First-principles data

monoclinic Ga2S3 (space group Cc), Ge substituting for Ga (site 2 of 2), 1 in 12
functional: DFT (r2SCAN)
a-axis length: 11.33 Å
b-axis lattice constant: 6.445 Å
lattice parameter c: 7.103 Å
⟨d<sub>NN</sub>⟩ (dopant site, 4-fold coordination): 2.398 Å
change in cell volume per atom: 1.284 %

Pb2FeNbO6 (space group Fm-3m)
functional: hybrid DFT (HSE06)
largest atomic spin magnetic moment: 4.239 μ_B
experimental value: PbFe0.5Nb0.5O3 (alloy, rhombohedral perovskite, R3): ordered moment = 2.55 μB (polycrystal, for Fe, 4.2 K, neutron diffraction)

AuMg3N (space group Pm-3m), point defect Se_N, 1-in-8 replacement
functional: DFT (LDA)
remark: doubtful: it includes the strain energy of another functional's geometry
energy of substitution: 2.98 eV

NaZnCdInS<sub>4</sub> (space group Cm)
functional: hybrid DFT (HSE06)
remark: doubtful: it includes the strain energy of another functional's geometry
mixing enthalpy with respect to Cm NaCd<sub>2</sub>InS<sub>4</sub> and Cm NaZn<sub>2</sub>InS<sub>4</sub>: 2.014 meV per atom

Ag<sub>5</sub>In (space group R3m), Mg<sub>In</sub> center, 1 out of 4
functional: HSE12s
remark: doubtful
N(E) within ~0.4 eV of E<sub>F</sub>: 0.244 states/eV per atom

Mn<sub>2</sub>Fe<sub>5</sub>Co (space group P3m1)
functional: DFT (r2SCAN)
a-axis length: 2.441 Å
lattice parameter c: 15.49 Å

Ti<sub>2</sub>CoPd (space group P4/mmm), (110) surface plane, 5.9 Å thin film
functional: PBEsol+DMFT
maximum PM-phase persistent d-shell moment: 0.258 μ_B
maximum equal-time d-shell moment: 1.684 μ_B
quasiparticle mass enhancement: 1.301

NbV<sub>2</sub>W<sub>9</sub> (space group Immm)
functional: PET-OMAD-S (machine-learned potential)
transverse sound velocity v<sub>t</sub> of the polycrystalline aggregate: 2.451 km/s
θ<sub>D</sub>^el: 329.0 K

RhCu<sub>3</sub> (space group I4/mmm), (100) surface plane, 7.3 Å thin film
functional: hybrid DFT (HSE06)
theoretical energy gap: 0.00 eV

SrCaPt (space group F-43m), neutral Ca<sub>Sr</sub> center, 48-atom supercell, elemental reference states
functional: r2SCAN+rVV10
energy of formation: -0.19 eV

Ti<sub>8</sub>In (space group I4/mmm), (100) surface plane, 13.3 Å thin film
functional: r2SCAN+D3(BJ)-ATM
work function: 3.23 eV

NiIn<sub>3</sub> (space group P4<sub>2</sub>/mnm), (100) surface plane, 6.8 Å thin film
functional: DFT (PBEsol)
N(E) within ~0.2 eV of E<sub>F</sub>: 0.718 states/eV per atom